Relaxed structures from a DFT study of the aqueous equilibrium [Hf(OH)4(H2O)2] + C5H9NO2 ⇌ [Hf(C5H9NO2)(OH)4(H2O)] + H2O; ligand, in any protonation state: L-prolinate

They can include metastable forms and fragments. Learned potentials proposed many of the starting structures.

A dissolved species (5 C, 15 H, 1 Hf, 1 N and 7 O atoms, singlet), relaxed in B3LYP-D4 in a continuum of water:
29
pbc="F F F"
Hf 2.577 1.142 1.075
O -1.003 1.243 0.198
C -0.495 0.119 0.414
O 0.685 -0.098 0.815
C -1.356 -1.13 0.19
C -0.817 -2.072 -0.902
C -1.496 -1.567 -2.179
C -2.912 -1.253 -1.71
N -2.711 -0.696 -0.317
H -1.481 -1.631 1.159
H -1.131 -3.102 -0.68
H 0.28 -2.047 -0.944
H -1.497 -2.311 -2.988
H -1.002 -0.654 -2.549
H -3.452 -0.513 -2.312
H -3.517 -2.162 -1.609
H -2.7 0.34 -0.327
O 3.744 -0.523 1.052
O 2.062 1.095 3.056
O 2.46 1.287 -0.962
O 0.962 2.873 0.956
O 3.992 2.576 1.354
H 1.676 1.292 -1.525
H 0.758 3.269 1.817
H 4.075 -0.924 1.868
H 1.186 1.004 3.45
H 4.457 3.005 0.623
H -3.465 -0.985 0.316
H 0.123 2.423 0.658

A dissolved species (5 C, 13 H, 1 Hf, 1 N and 6 O atoms, singlet), relaxed in B3LYP-D4 in a continuum of water:
26
pbc="F F F"
Hf -1.119 -1.603 -0.091
O -0.695 -0.716 1.82
C 0.132 0.249 2.065
O 0.339 0.704 3.194
C 0.889 0.809 0.864
C 0.794 2.349 0.734
C 0.691 2.578 -0.779
C -0.144 1.382 -1.231
N 0.374 0.238 -0.419
H 1.937 0.496 0.991
H -0.118 2.712 1.232
H 1.655 2.85 1.196
H 1.689 2.54 -1.247
H 0.225 3.54 -1.036
H -1.205 1.537 -0.987
H -0.064 1.141 -2.299
H 1.171 -0.157 -0.922
O -1.855 -3.34 0.633
O -2.845 -0.611 -0.3
O 1.014 -2.52 0.338
O -0.707 -2.036 -2.002
H -1.325 -4.077 0.965
H -3.247 -0.331 -1.133
H 1.21 -2.775 1.255
H 1.271 -3.278 -0.211
H -0.065 -1.681 -2.63

A dissolved species (5 C, 13 H, 1 Hf, 1 N and 6 O atoms, singlet), relaxed in B3LYP-D4 in a continuum of water:
26
pbc="F F F"
Hf -1.765 0.998 1.557
O -1.722 0.415 -0.543
C -1.334 -0.517 -1.336
O -2.089 -1.303 -1.919
C 0.17 -0.689 -1.535
C 0.787 -1.77 -0.615
C 2.218 -1.264 -0.294
C 2.374 0.051 -1.068
N 0.966 0.533 -1.213
H 0.361 -0.928 -2.59
H 0.78 -2.741 -1.125
H 0.194 -1.865 0.306
H 2.993 -1.981 -0.596
H 2.326 -1.086 0.785
H 2.966 0.819 -0.554
H 2.775 -0.107 -2.078
H 0.872 1.255 -1.937
O -2.231 -0.918 1.996
O 0.179 1.536 1.164
O -3.218 2.316 1.063
O -1.667 1.525 3.494
H 0.652 0.96 -0.288
H -2.552 -1.522 1.312
H 0.809 1.723 1.873
H -3.607 2.309 0.177
H -1.237 2.25 3.964

A dissolved species (5 C, 15 H, 1 Hf, 1 N and 7 O atoms, singlet), relaxed in B3LYP-D4 in a continuum of water:
29
pbc="F F F"
Hf -1.496 -0.485 0.354
O -0.876 1.234 1.537
C 0.33 1.613 1.8
O 0.606 2.523 2.591
C 1.433 0.83 1.094
C 2.557 1.717 0.489
C 2.652 1.257 -0.975
C 1.235 0.763 -1.265
N 0.838 0.051 -0.021
H 1.83 0.128 1.843
H 2.268 2.777 0.543
H 3.503 1.601 1.035
H 2.968 2.061 -1.656
H 3.365 0.422 -1.079
H 0.552 1.613 -1.414
H 1.149 0.09 -2.127
H 1.287 -0.867 -0.042
O -3.166 0.042 1.425
O -0.542 -2.021 -1.189
O -3.156 -2.089 -0.24
O -0.693 -1.965 1.538
O -1.924 0.46 -1.395
H -1.537 0.349 -2.272
H -2.883 -2.834 -0.798
H -1.008 -2.003 2.453
H -3.949 -0.522 1.361
H -0.968 -2.098 -2.058
H -0.431 -2.928 -0.861
H -3.945 -1.72 -0.67

A dissolved species with 12 outer waters (5 C, 37 H, 1 Hf, 1 N and 18 O atoms, singlet), relaxed in B3LYP-D4 in a continuum of water:
62
pbc="F F F"
Hf -0.8 0.462 -0.516
O -0.216 1.475 1.265
C 0.628 2.442 1.372
O 0.991 2.904 2.464
C 1.197 2.992 0.07
C 1.042 4.527 -0.079
C 0.704 4.715 -1.563
C -0.146 3.482 -1.863
N 0.523 2.376 -1.116
H 2.26 2.708 0.057
H 0.209 4.884 0.547
H 1.95 5.058 0.235
H 1.621 4.699 -2.175
H 0.171 5.655 -1.764
H -1.165 3.609 -1.473
H -0.213 3.217 -2.927
H 1.256 1.997 -1.719
O -1.416 -1.172 0.516
O -2.569 1.433 -0.632
O 1.306 -0.356 -0.445
O -0.768 -0.084 -2.481
H -0.975 -2.041 0.393
H -2.947 1.564 -1.522
H 1.631 -0.749 0.423
H 1.621 -0.953 -1.171
H -0.002 -0.013 -3.069
O 2.097 -1.425 1.842
H 1.263 -1.394 2.372
H 2.211 -2.375 1.61
O -3.711 -2.085 1.592
H -4.251 -2.472 0.887
H -2.932 -1.676 1.128
O -0.426 -3.786 0.317
H -0.906 -3.917 1.167
H 0.527 -3.899 0.541
O 2.064 -2.122 -2.376
H 1.154 -2.512 -2.483
H 2.297 -1.755 -3.243
O 3.711 -4.033 -1.316
H 4.594 -3.65 -1.203
H 3.181 -3.329 -1.768
O -2.941 1.282 -3.534
H -2.605 2.098 -3.934
H -2.132 0.779 -3.275
O -0.346 -1.25 3.111
H -0.286 -0.393 3.595
H -0.788 -1.053 2.254
O -1.779 -3.742 2.787
H -2.571 -3.287 2.42
H -1.244 -2.999 3.132
O 0.058 1.16 4.455
H 0.355 1.816 3.779
H -0.743 1.545 4.84
O 2.26 -4.043 0.971
H 2.509 -4.78 1.548
H 2.85 -4.102 0.174
O -0.522 -2.93 -2.398
H -0.61 -3.231 -1.469
H -0.789 -1.984 -2.39
O -2.811 3.717 0.854
H -1.921 4.098 0.877
H -2.711 2.896 0.309

A dissolved species with 12 outer waters (5 C, 37 H, 1 Hf, 1 N and 18 O atoms, singlet), relaxed in B3LYP-D4 in a continuum of water:
62
pbc="F F F"
Hf -1.076 0.33 -0.269
O -0.734 1.363 1.574
C 0.071 2.349 1.765
O 0.338 2.798 2.89
C 0.728 2.939 0.524
C 0.502 4.465 0.371
C 0.276 4.647 -1.134
C -0.475 3.371 -1.51
N 0.194 2.3 -0.714
H 1.802 2.711 0.606
H -0.397 4.77 0.928
H 1.351 5.042 0.761
H 1.239 4.688 -1.67
H -0.291 5.558 -1.374
H -1.529 3.438 -1.207
H -0.435 3.114 -2.576
H 0.984 1.958 -1.271
O -1.613 -1.453 0.617
O -2.94 1.089 -0.451
O 1.035 -0.39 0.131
O -0.685 -0.084 -2.197
H -0.862 -2.003 0.888
H -3.458 1.115 -1.268
H 1.29 -0.57 1.082
H 1.297 -1.202 -0.384
H 0.178 0.16 -2.594
O 1.72 -0.985 2.646
H 1.318 -1.875 2.759
H 1.228 -0.429 3.292
O 0.108 0.497 4.401
H 0.346 0.612 5.333
H 0.12 1.4 4
O 1.867 0.847 -2.855
H 2.586 0.254 -2.528
H 2.146 1.129 -3.738
O -1.74 -1.434 3.448
H -1.171 -0.708 3.783
H -1.839 -1.262 2.486
O 0.197 -3.315 2.939
H 0.338 -3.924 3.68
H -0.564 -2.735 3.205
O 3.793 -0.876 -1.858
H 4.249 -0.474 -1.102
H 3.225 -1.574 -1.467
O 0.952 -3.211 -3.669
H -0.002 -2.937 -3.614
H 1.348 -2.616 -4.324
O -1.608 -2.385 -3.295
H -1.323 -1.514 -2.911
H -1.897 -2.902 -2.511
O -2.211 -3.644 -0.862
H -3.063 -4.057 -0.657
H -2.181 -2.805 -0.334
O 1.773 -2.649 -1.111
H 1.292 -3.313 -0.554
H 1.478 -2.826 -2.039
O -3.372 3.44 0.932
H -3.207 2.6 0.438
H -2.507 3.876 0.95
O 0.257 -4.398 0.364
H -0.629 -4.253 -0.031
H 0.187 -4.057 1.285

A dissolved species with 12 outer waters (5 C, 39 H, 1 Hf, 1 N and 19 O atoms, singlet), relaxed in B3LYP-D4 in a continuum of water:
65
pbc="F F F"
Hf 1.923 0.641 -0.308
O -1.447 0.429 -2.029
C -0.838 -0.567 -1.583
O 0.412 -0.624 -1.374
C -1.607 -1.84 -1.231
C -1.343 -3.004 -2.208
C -2.453 -2.852 -3.254
C -3.663 -2.464 -2.409
N -3.086 -1.589 -1.323
H -1.354 -2.1 -0.196
H -1.448 -3.957 -1.669
H -0.33 -2.957 -2.628
H -2.636 -3.774 -3.823
H -2.208 -2.048 -3.966
H -4.442 -1.907 -2.942
H -4.109 -3.338 -1.918
H -3.218 -0.592 -1.549
O 3.097 -1.017 -0.09
O 0.68 0.194 1.304
O 2.508 1.187 -2.204
O 0.306 2.286 -0.663
O 3.029 1.998 0.704
H 1.838 1.328 -2.903
H -0.065 2.706 0.162
H 4.025 -1.046 -0.361
H -0.286 0.282 1.159
H 3.675 2.615 0.292
H -3.544 -1.783 -0.397
H -0.452 1.911 -1.155
O -2.054 -1.749 2.879
H -1.838 -1.156 3.639
H -1.178 -2.099 2.581
O 0.298 1.505 -4.022
H -0.365 1.215 -3.359
H 0.098 2.44 -4.179
O -4.119 -2.368 1.149
H -4.93 -1.918 1.429
H -3.449 -2.145 1.837
O 3.096 2.543 3.35
H 3.09 2.359 2.369
H 3.23 3.499 3.425
O 4.919 3.699 -0.465
H 4.546 4.579 -0.623
H 4.94 3.266 -1.357
O 4.853 2.268 -2.786
H 4.752 2.784 -3.6
H 3.952 1.854 -2.621
O 0.45 1.705 3.457
H 1.352 2.057 3.636
H 0.602 1.092 2.678
O 1.842 -3.427 -0.092
H 1.254 -3.427 -0.862
H 2.328 -2.561 -0.147
O -1.228 0.019 4.859
H -1.926 0.563 5.253
H -0.61 0.662 4.433
O -0.548 3.476 1.599
H -1.51 3.54 1.69
H -0.252 2.893 2.344
O 0.514 -2.36 2.154
H 0.869 -2.88 1.401
H 0.653 -1.418 1.866
O -2.136 0.455 1.158
H -2.212 -0.313 1.769
H -2.25 1.233 1.724

A dissolved species with 12 outer waters (5 C, 39 H, 1 Hf, 1 N and 19 O atoms, singlet), relaxed in B3LYP-D4 in a continuum of water:
65
pbc="F F F"
Hf 1.533 0.272 -0.769
O -2.153 0.309 -0.692
C -1.54 -0.764 -0.889
O -0.337 -0.856 -1.284
C -2.255 -2.088 -0.651
C -2.811 -2.752 -1.943
C -4.34 -2.668 -1.798
C -4.56 -2.722 -0.291
N -3.446 -1.872 0.233
H -1.562 -2.756 -0.127
H -2.477 -3.798 -1.977
H -2.445 -2.249 -2.848
H -4.861 -3.483 -2.319
H -4.717 -1.711 -2.195
H -5.519 -2.319 0.058
H -4.419 -3.735 0.109
H -3.698 -0.874 0.175
O 2.608 -1.44 -0.705
O 0.813 0.1 1.181
O 1.726 0.523 -2.825
O 0.004 2.015 -0.954
O 2.942 1.638 -0.273
H 1.118 1.043 -3.366
H 0.002 2.65 -0.185
H 3.475 -1.556 -1.154
H -0.026 0.521 1.447
H 3.619 2 -0.884
H -3.18 -2.074 1.238
H -0.891 1.6 -0.948
O -2.42 -2.394 2.72
H -2.502 -1.562 3.244
H -1.459 -2.443 2.478
O 2.222 0.703 3.391
H 1.704 0.423 2.585
H 1.587 0.67 4.121
O -1.665 1.438 1.904
H -1.182 2.281 1.735
H -2.002 1.143 1.037
O 1.283 -3.726 -0.196
H 1.787 -2.9 -0.437
H 0.615 -3.82 -0.891
O -0.048 3.551 1.242
H -0.261 4.511 1.186
H 0.886 3.472 1.575
O 2.531 3.103 1.96
H 2.742 2.611 1.121
H 2.457 2.38 2.622
O 4.217 0.473 -3.664
H 3.235 0.49 -3.437
H 4.28 0.459 -4.63
O 4.94 2.552 -2.034
H 4.719 3.398 -2.451
H 4.755 1.871 -2.725
O 5.048 -1.603 -2.076
H 5.13 -2.419 -2.592
H 4.819 -0.903 -2.736
O -2.541 0.036 4.064
H -3.436 0.328 4.292
H -2.258 0.625 3.323
O 0.244 -2.425 2.06
H 0.463 -1.507 1.754
H 0.525 -2.989 1.304
O -0.676 6.243 1.074
H -0.853 6.52 0.161
H -1.491 6.459 1.555
